Simulation summary

With r²SCAN+rVV10 with HSE06 band edges, we obtain for Cr on Mg's site in MgCdTe2 (R3m) an emission linewidth at 300 K for hole capture by the -1 charge state of 0.22 eV. With r²SCAN with HSE06 band edges, we obtain for a substitutional C impurity at the N site in N3Sr2V (C2/c) (4e Wyckoff site, (x, y, z) = (0, 0.55, 0.25)) (remark: further charges may be stable) a FWHM at 300 K of the luminescence from electron capture by a centre of charge 0 of 0.43 eV. With r²SCAN+rVV10 with HSE06 band edges, we obtain for a vacant O site in PdSeO3 (palladium selenite) (P21/m) (Wyckoff position 4f (0.3, 0.54, 0.29)) an emission linewidth at 300 K for hole capture by the -1 charge state of 0.29 eV. Calculations on a vacant N site in AlN (aluminum nitride) with DD-RSH-CAM yield a FWHM at 300 K of the luminescence from electron capture by a centre of charge +2 of 0.68 eV. Calculations on a vacant O site in BaO3Sr2 (Immm) (Wyckoff position 2d (0.5, 0, 0.5)) with r²SCAN with HSE06 band edges (remark: further charges may be stable) yield an emission linewidth at 300 K for hole capture by the +1 charge state of 0.46 eV. Calculations on a substitutional Ni impurity at the Mg site in CdMg2S3 (Fdd2) (Wyckoff site 8a, x = 0, y = 0, z = 0) with r²SCAN with HSE06 band edges (remark: further charges may be stable) yield a FWHM at 300 K of the luminescence from electron capture by a centre of charge +1 of 0.37 eV. Calculations on substitutional S in Ge (germanium) with r²SCAN with HSE06 band edges (remark: further charges may be stable) yield an emission linewidth at 300 K for hole capture by the 0 charge state of 0.19 eV. Calculations on Sb on Se's site in BaSb2Se4 (P21/c) (site 4e at 0.4 0.08 0.4) with r²SCAN+rVV10 with HSE06 band edges (remark: further charges may be stable) yield a FWHM at 300 K of the luminescence from electron capture by a centre of charge 0 of 0.31 eV. Calculations on a substitutional K impurity at the Si site in 4H-silicon carbide (P63mc) (Wyckoff site 2a, x = 0, y = 0, z = 0) with DFT-HSE06 yield an emission linewidth at 300 K for hole capture by the -1 charge state of 0.33 eV. With r²SCAN with HSE06 band edges, we obtain for a vacant Ga site in β-gallium oxide (C2/m) (on the 4i (0.09, 0, 0.29) site) (remark: further charges may be stable) a FWHM at 300 K of the luminescence from electron capture by a centre of charge -2 of 0.66 eV. With r²SCAN with HSE06 band edges, we obtain for a substitutional N impurity at the S site in kesterite Ag2GeS4Zn (I-4) a FWHM at 300 K of the luminescence from electron capture by a centre of charge 0 of 0.25 eV. With r²SCAN with HSE06 band edges, we obtain for Co on Mg's site in high-temperature clinoenstatite (MgSiO3) (C2/c) (site 4e at 0 0.1 0.25) (remark: further charges may be stable) a FWHM at 300 K of the luminescence from electron capture by a centre of charge +1 of 0.71 eV.